Calculated properties

an antiparallel bilayer of WS2 sliding from AbA BaB to AbA CbC stacking, sites lettered from the bottom, anions in capitals
functional: optB86b-vdW
remark: not checked against measurements; sensitive to the choice of valence shells
interlayer binding energy E<sub>b</sub> (AbA BaB stacking): 25.09 meV/Å²
sliding barrier E<sub>b</sub> from the AbA BaB state: 22.38 meV per unit cell
sliding barrier per area (initial stacking AbA BaB): 2.574 meV/Å²
energy barrier for sliding out of the AbA CbC configuration: 4.66 meV per unit cell
max. interlayer shear stress (initial stacking AbA BaB): 574 MPa

5-layer stack of MoS2 in AbA CaC BcB CbC BcB stacking, bottom-up stacking notation, uppercase anions
functional: LDA
remark: not checked against measurements; the LDA lacks long-range dispersion
interlayer E<sub>bind</sub> (per interface): 12.73 meV/Å²

antiparallel bilayer of WSe2 sliding from AbA BaB to AbA CbC stacking, bottom-up stacking notation, uppercase anions
functional: r2SCAN+rVV10
remark: not checked against measurements
interlayer binding energy E<sub>b</sub> (AbA BaB stacking): 21.91 meV/Å²
sliding barrier E<sub>b</sub> from the AbA BaB state: 26.30 meV per unit cell
sliding barrier per area (initial stacking AbA BaB): 2.783 meV/Å²
energy barrier for sliding out of the AbA CbC configuration: 3.48 meV per unit cell
max. interlayer shear stress (initial stacking AbA BaB): 572 MPa

5-layer stack of BN in Ab Ca Bc Cb Bc stacking, bottom-up stacking notation, uppercase anions
functional: LDA
remark: not checked against measurements; the LDA lacks long-range dispersion
interlayer E<sub>bind</sub> (per interface): 10.17 meV/Å²

stack of MoSe2, WSe2 and WSe2 (bottom to top) in AbA BaB CbC stacking, stacking written from the bottom layer up, anion sites capitalized, lattice mismatch fully accommodated by strain
functional: LDA
remark: not checked against measurements; the LDA lacks long-range dispersion
interlayer E<sub>bind</sub> (per interface): 13.00 meV/Å²

antiparallel bilayer of CdI2-type PbCl2 on InSe sliding from AbbA BaC to AbbA CbA stacking, stacking written from the bottom layer up, anion sites capitalized, lattice mismatch fully accommodated by strain
functional: LDA
remark: not checked against measurements; the LDA lacks long-range dispersion
interlayer binding energy (in AbbA BaC stacking): 8.25 meV/Å²

single MoS<sub>2</sub> sheet placed on a single polar sheet of CuBiP<sub>2</sub>S<sub>6</sub>, 2×2 top layer, 1×1 polar bottom layer strained to fit, its intrinsic dipole pointing to MoS<sub>2</sub> above its Cu side
functional: rev-vdW-DF2
remark: not checked against measurements
energy per unit area required to separate the layers: 18.04 meV/Å²
d<sub>int</sub> (distance between the layers' facing atomic planes): 3.210 Å
electrostatic potential offset of the upper vacuum from the lower vacuum: 0.185 V

parallel-aligned MoSe<sub>2</sub> bilayer undergoing in-plane interlayer translation from AbA BcB to AbA CaC registry, under -1% biaxial strain, stacking listed bottom to top, anions in uppercase
functional: rev-vdW-DF2
remark: not checked against measurements; sensitive to the choice of valence shells
energy per unit area required to separate the layers: 22.58 meV/Å²
activation energy for interlayer sliding: 16.54 meV per unit cell
sliding barrier per area ΔE/A: 1.796 meV/Å²
maximum interfacial shear stress between the sliding layers: 484 MPa

stack of α-In2Se3 (fourfold side up), α-In2Se3 (fourfold side down) and α-In2Se3 (fourfold side down) (bottom to top) in AcBbA CbBaC AbBcA stacking, bottom-up stacking notation, uppercase anions
functional: r2SCAN+rVV10
remark: not checked against measurements; rough, as the gap is nearly or fully closed
interlayer E<sub>bind</sub> (per interface): 15.56 meV/Å²
potential step (top vacuum minus bottom vacuum): -844.0 mV
vertical 2D polarization (up is positive): -7.473 pC/m

3-layer stack of H-MoTe2 in AbA BcB AbA stacking, bottom-up stacking notation, uppercase anions
functional: r2SCAN+rVV10
remark: not checked against measurements
interlayer E<sub>bind</sub> (per interface): 21.39 meV/Å²
potential step (top vacuum minus bottom vacuum): 0.0 mV
vertical 2D polarization (up is positive): 0.000 pC/m

an antiparallel bilayer of HfSe2 sliding from AbC AcB to AbC BaC stacking, at +4% biaxial strain, sites lettered from the bottom, anions in capitals
functional: rev-vdW-DF2
remark: not checked against measurements; sensitive to the choice of valence shells
energy per unit area required to separate the layers: 16.89 meV/Å²
activation energy for interlayer sliding: 14.09 meV per unit cell
sliding barrier per area ΔE/A: 1.079 meV/Å²
maximum interfacial shear stress between the sliding layers: 242 MPa

untwisted (0°) bilayer InSe under in-plane interlayer translation from AbbA BccB to AbbA CaaC, under +4% biaxial strain, stacking listed bottom to top, anions in uppercase
functional: rev-vdW-DF2
remark: not checked against measurements; sensitive to the choice of valence shells
energy per unit area required to separate the layers: 16.14 meV/Å²
activation energy for interlayer sliding: 26.36 meV per unit cell
sliding barrier per area ΔE/A: 1.729 meV/Å²
maximum interfacial shear stress between the sliding layers: 360 MPa